DFT results

According to ωB97M-V//ωB97X-D3(BJ), the reaction PH2(OH)⁺(g) → PH2⁺(g) + OH(g) (remark: not checked against measurements) has a dissociation energy at 0 K of 4.31 eV.
At the DFT (r2SCAN) level, Si-doped polar orthorhombic (Pca2_1) ZrO2 with Si on 6.25% of cation sites, the dopants filling adjacent cation planes normal to the polar phase's c axis in turn (stress-free, Zr30Si2O64 cell, single domain, axis 1 the long one and 3 along the polarization as counted from fluorite) (remark: not checked against measurements) shows an elastic constant C44 of 72 GPa, an elastic constant C55 of 45 GPa and an elastic constant C66 of 90 GPa.
At the RPBE on r2SCAN geometries level, Pt diffusion via vacancies in TaSi2 in P6222, hexagonal (on Ta's site, paired with a vacancy of Ta) (remark: not checked against measurements; an upper bound; activation energies built on it missed their lab check) shows a migration barrier (along [001]) of 5.36 eV, a upper bound on the migration barrier (in all three dimensions) of 5.67 eV and a top of the highest hop in which the guest moves (above the lowest guest-vacancy pair) of 1.67 eV.
According to HSE06-D3(BJ)//r2SCAN+rVV10, the ligand transfer O* + CF4 → O-CF3* + F*, which hands F to a top Hf atom (originally bonded to 6 O) on clean m-HfO2(-111) (1.31 nm² cell) (remark: not checked against measurements; the ligand ends on another atom) has a reaction energy (from the separated reactants to the product, at the best site found) of -2.42 eV.
At the ωB97X-D3(BJ) level, gaseous SnMe3(OMe) (name: methoxotrimethyltin) shows a zero-point energy of 4.080 eV.
According to r2SCAN+rVV10, the reaction C2H5O* → C2H4O + H* at a full inhibitor layer of ethanol (bound by EtOH + OH* → C2H5O* + H2O; 3.4 per nm²) on amorphous WO3 with an OH density of 4.1 nm⁻², as a model of native W oxide (1.46 nm² cell) (remark: may be too low, as electrons probably enter the slab's coarsely sampled conduction band; one patch of a glass that a learned potential made) has a Bader charge of the reacting W atom at the transition state of 3.11 e, a Bader charge of the reacting C atom at the transition state of 0.47 e and a Bader charge of the reacting H atom at the transition state of 0.44 e.
At the ωB97M-V//ωB97X-D3(BJ) level, the gas-phase dissociative electron attachment e⁻ + BMe(NMe2) → BMe + NMe2⁻ (remark: not checked against measurements) shows a thermochemical threshold energy at 0 K of 3.55 eV.
At the HSE06 on r2SCAN+rVV10 geometries level, the (110) 180° domain wall in orthorhombic Pca21 ZrO2 (with the tetragonal pattern kept and the polar layers in register) (remark: not checked against measurements) shows a wall energy of 254.6 mJ/m² and a barrier for the whole wall to move one step (with oxygen staying in its cation tetrahedron) of 35.9 mJ/m².
At the rev-vdW-DF2 level, AlH2(N(CH3)3) adsorbed on Ni(111) (remark: this method missed its lab check) shows a formation energy (against Al(s), CH4(g), NH3(g) and H2(g)) of -0.04 eV.
At the r2SCAN ΔSCF on r2SCAN+rVV10 geometries level, a surface Zn atom (bonded to 3 O, and to O of the adsorbate; 1.6 Å below the adsorbate-free surface's top heavy atom) beside intact adsorbed MeOH on clean amorphous InGaZnO4 (coverage 0.86 per nm²) (remark: its lab check passed, but had no case like this; one small patch, and a learned potential made the glass) shows a core-level Zn 2p3/2 binding-energy shift (relative to the substrate's own line) of 0.33 eV, an initial-state part of the Zn 2p3/2 shift (relative to the substrate's own line) of 0.09 eV and a final-state (screening) part of the Zn 2p3/2 shift (relative to the substrate's own line) of 0.24 eV.
According to r2SCAN+rVV10, BH3 adsorbed on the clean, buckled-dimer Ge(100)-p(2×2) surface (coverage 0.78 per nm², intact) (remark: this method missed its lab check) has an adsorption energy (against half a free B2H6 molecule) of -0.41 eV.
At the DFT (r2SCAN) level, a Ga atom (bonded to 4 O; 2.69 Å from the defect) at interstitial H (charge -1; as a hydroxyl; nearest metals Zn at 2.5 Å, In at 2.7 Å, Ga at 2.7 Å, Ga at 2.9 Å and Ga at 3.0 Å) in In-Ga-Zn oxide (amorphous, 2:1:2 metal atomic ratio) (remark: such values missed their lab check; a learned potential made the glass; it may ionize in a larger cell; metals trap two of the electrons, and in HSE06 such forms are almost never as stable as charge +1; includes a lasting rearrangement of the glass) shows a quadrupole coupling C_Q of ⁷¹Ga of -17.0 MHz and a field-gradient asymmetry η of 0.78.
At the transition-state theory with Eckart tunneling on ωB97M-V//ωB97X-D3(BJ) level, gas-phase ligand exchange between Ni(CH2CHCH2)2 and SiH2Cl2 to form Ni(CH2CHCH2)Cl and SiH2ClCH2CHCH2 (remark: not checked against measurements) shows a log10 of the rate constant in cm³ molecule⁻¹ s⁻¹ (100 °C, high-pressure limit) of -26.0, a log10 of the rate constant in cm³ molecule⁻¹ s⁻¹ (200 °C, high-pressure limit) of -23.7, a log10 of the rate constant in cm³ molecule⁻¹ s⁻¹ (300 °C, high-pressure limit) of -22.2 and a log10 of the rate constant in cm³ molecule⁻¹ s⁻¹ (400 °C, high-pressure limit) of -21.1.
At the ωB97X-D3(BJ) level, gaseous Ga(iPr)2⁻ (singlet, anion of: diisopropylgallium) shows a Hirshfeld charge on the Ga atom of -0.14 e and a Hirshfeld charge on each isopropyl ligand of -0.43 e.
According to DFT (r2SCAN), S at the O position in rutile SnO2 in P42/mnm, tetragonal (charge 0) (remark: such values missed their lab check, which had only other elements) has an initial-state Sn 3d binding-energy shift from the perfect crystal (mean over 3 atoms 2.3 Å from the defect's centre) of 0.08 eV.
At the ωB97M-V/SMD//B3LYP-D4 level, the aqueous cleavage of the Sn-O bond of Sn(OH)3-OGa(OH)2(H2O) (a cluster model of an oxide of In, Ga, Zn or Sn, such as IGZO or ITO) by HF with H3O⁺ (3 further explicit waters, etchant at 1 mol/L, its parts already together, a path on which the metal first binds the new group) (remark: this method missed its lab check; the metal has fewer neighbors than in many solids, so may react far more easily than its film; the metal may hold too few waters; ωB97M-V's barriers on metals are below measured ones; forms with a further bridge, which can be much lower, were left out) shows a Gibbs energy barrier at 25 °C (largest rise from the reactants or any minimum reached first) of 58.0 kJ/mol and a log10 of the Eyring rate per bond in s⁻¹ (25 °C, 1 mol/L of preassociated etchant) of 2.6.
According to r2SCAN on r2SCAN+rVV10 geometries, an N atom (in N2, which has no bond to the surface; bonded to N; one of 2 alike) of reacted N2O (split into N2 (with no bond to the surface) and O (on Si)) on Si(100)-(2×1) with two Cl atoms per dimer, one at each end (coverage 0.85 per nm²) (remark: other products may be lower) has a Bader charge of N (ground state) of -0.23 e.
At the CCSD(T)//ωB97X-D3(BJ) level, gaseous SiBr3 (name: tribromosilyl radical) (remark: not checked against measurements) shows a vertical ionization energy of 8.65 eV, a vertical electron affinity of 2.17 eV, an adiabatic electron affinity of 3.13 eV and an anion vertical detachment energy of 3.84 eV.
At the DFT (r2SCAN) level, the Σ37 (750)[001] symmetric tilt grain boundary in bcc Mo (remark: this method missed its lab check) shows a grain boundary energy of 1.729 J/m² and an excess volume per area of 0.17 Å.
According to rev-vdW-DF2//r2SCAN+rVV10, the reaction N-H* + Ru(cymene)(chd) → N-Ru(cymene)(chd·H)* (Ru(cymene)(chd) = (1,3-cyclohexadiene)(p-cymene)ruthenium) on amorphous Si3N4 with 4.3 NH2 and 4.3 NH per nm² (1.16 nm² cell) (remark: not checked against measurements; its edge-sharing tetrahedra may be unusually reactive; one patch of a glass that a learned potential made; the slab has a lower form) has a reaction energy (from the separated reactants to the adsorbed products) of -0.07 eV.
At the RPBE on rescaled rev-vdW-DF2 geometries level, Al_Ti in TiSi(210) (Si/Ti-terminated, site depth 0.8 Å) (axes b < c < a) (remark: the same calculation in rev-vdW-DF2 missed its lab check on pure metals) shows a substitution energy (Al taken from solid Al, Ti returned to solid Ti) of 1.75 eV and a segregation energy (from the like site 5.1 Å deep, negative if this site is favored) of -0.90 eV.
According to rev-vdW-DF2, SiH4/IrSi(011), Si-terminated, axes b < a < c (remark: this method missed its lab check on binding energies; some starts fell apart, so it may be short-lived) has a harmonic free energy of adsorption at 10 Pa (200 °C) of 0.70 eV, a harmonic free energy of adsorption at 10 Pa (300 °C) of 0.89 eV and a harmonic free energy of adsorption at 10 Pa (400 °C) of 1.06 eV.
According to ωB97M-V/SMD//B3LYP-D4 with no outer waters, the aqueous conversion of [VOF2(OH)(H2O)2] (distorted octahedral, singlet) to [VOF2(OH)(H2O)] (square pyramidal, singlet) (balanced by liquid water) (remark: not checked against measurements) has a standard Gibbs energy change at 25 °C of 0.2 kJ/mol.
According to DFT (r2SCAN), the Σ19 (532)[-111] symmetric tilt grain boundary in fcc Cu has a shortest Cu-Cu distance of 2.31 Å.
At the optB88-vdW//rev-vdW-DF2 level, decomposition of adsorbed CCHCHCCCHC to adsorbed CHCHCCCHC and adsorbed atomic carbon on the Ir(211) surface (remark: not checked against measurements) shows a reaction energy (each species adsorbed separately) of -0.33 eV.
According to DFT (r2SCAN), InGaZnO4 (R3m) with Zr on 25% of the Zn sites (3.1×10²¹ cm⁻³) (crystal with Ga and Zn in separate layers, periodic array of neutral dopants, at the undoped r2SCAN lattice, no spin-orbit coupling) (remark: not checked against measurements; the Fermi level is uncertain) has a Fermi level above the conduction band edge of 2.494 eV.
At the ωB97M-V//ωB97X-D3(BJ) level, the gas-phase dissociation SeHI⁻ → SeI⁻ + H (remark: not checked against measurements) shows a dissociation energy at 0 K of 2.41 eV.
According to B3LYP-D4/C-PCM, the second transition state in the aqueous cleavage of the Si-H bond of Si(OH)-H on an edge of a ten-atom cage cut from silicon and capped with H, as on a (100) face (a cluster model of silicon) by water (3 further explicit waters, in pure water, associative path; at this point: Si-H breaks and 2 H transfers) has a Si-H distance (bond to the leaving group) of 1.697 Å and a magnitude of the imaginary frequency of 580 cm-1.
According to optB88-vdW//rev-vdW-DF2, SiF2 on Si-terminated C54-TiSi2(111) (remark: the same calculation in rev-vdW-DF2 missed its lab check) has an adsorption energy (negative if bound) of -1.61 eV and a formation energy (against HF(g), SiH4(g) and H2(g)) of -2.80 eV.
At the r2SCAN+rVV10//rev-vdW-DF2 level, CH2CHCCH adsorbed on Ru(10-15) (remark: the same calculation in rev-vdW-DF2 missed its lab check) shows an adsorption energy (negative if bound) of -4.60 eV and a formation energy (against CH4(g) and H2(g)) of 3.03 eV.
At the HSE06 on r2SCAN geometries level, a Ga atom (bonded to 4 O; 3.56 Å from the defect) at interstitial H (charge -1; as H on metal; nearest metals Zn at 1.6 Å, In at 2.2 Å, Ga at 2.2 Å, Ga at 3.3 Å and Zn at 3.6 Å) in In-Ga-Zn oxide (amorphous, 1:2:1 metal atomic ratio) (remark: such values missed their lab check; a learned potential made the glass; usually not the lowest form at this charge; includes a lasting rearrangement of the glass) shows a quadrupole coupling C_Q of ⁷¹Ga of -18.5 MHz.
According to transition-state theory on HSE06-D3(BJ)//r2SCAN+rVV10, the reaction O-H* + SiH3(nBu) → O-SiH2(nBu)* + H2 (SiH3(nBu) = butylsilane) on amorphous SiO2 surface bearing 4.1 OH groups per nm² (1.45 nm² cell, gas at 10 Pa) (remark: r2SCAN+rVV10 missed its lab check on sticking probabilities; one patch of a glass that a learned potential made; the slab has a lower form) has a log10 of the net rate per site in s⁻¹, ignoring competing reactions (150 °C) of -10.4, a log10 of the net rate per site in s⁻¹, ignoring competing reactions (250 °C) of -8.8, a log10 of the net rate per site in s⁻¹, ignoring competing reactions (350 °C) of -7.7 and a log10 of the net rate per site in s⁻¹, ignoring competing reactions (450 °C) of -6.9.